DFT results

HSEsol run on monazite-type samarium orthophosphate finished: electronic dielectric constant = 3.22